Calculated properties

binary-encounter-Bethe (BEB) theory on G0W0 levels//ωB97X-D3(BJ) predicts that gaseous CrOCl (name: chlorooxochromium) (remark: not checked against measurements) has a Maxwellian electron-impact ionization rate coefficient at Te = 2 eV of 1.6e-16 m³/s, a Maxwellian electron-impact ionization rate coefficient at Te = 3 eV of 1.5e-15 m³/s, a Maxwellian electron-impact ionization rate coefficient at Te = 5 eV of 1e-14 m³/s and a Maxwellian electron-impact ionization rate coefficient at Te = 10 eV of 5.5e-14 m³/s.